## Ca2YAgAu2In3 (space group Amm2, orthorhombic)
r²SCAN results
total DOS at the Fermi energy calculated with SOC: 0.57 per eV per atom

## Au2RuF8 (space group P-1)
r2SCAN+rVV10 results
total DOS at the Fermi energy calculated with SOC: 0.16 per eV per atom

## Ca3Sb2F (space group Pnma)
r2SCAN+rVV10 results
total DOS at the Fermi energy calculated with SOC: 0.16 per eV per atom

## PbSn4S8 (space group R-3m, rhombohedral)
r2SCAN+rVV10 results
total DOS at the Fermi energy calculated with SOC: 0.29 per eV per atom

## YIn2Sn (space group P4/mmm, tetragonal)
r²SCAN results
total DOS at the Fermi energy calculated with SOC: 0.42 per eV per atom

## Pu2Ni2Sn (space group P4/mbm, tetragonal)
r²SCAN results
total DOS at the Fermi energy calculated with SOC: 1.32 per eV per atom

## PtAu2Zn4 (space group Cmmm, orthorhombic)
r²SCAN results
total DOS at the Fermi energy calculated with SOC: 0.30 per eV per atom

## Pu3V2N6 (space group I4/mmm, tetragonal)
r²SCAN results
total DOS at the Fermi energy calculated with SOC: 0.43 per eV per atom